Calculated properties

We ran DFT-PBEsol on YScN2 (space group No. 12) and found that its mean distance d_avg of the 6 nearest atoms from the Y site is 2.378 Å.
We ran DFT-PBEsol on Ta2YLuO8 (space group No. 3) and found that its mean distance d_avg of the 6 nearest atoms from the Y site is 2.295 Å.
We ran DFT-PBE on AlYSc2N4 (space group No. 8) and found that its mean distance d_avg of the 6 nearest atoms from the Y site is 2.365 Å.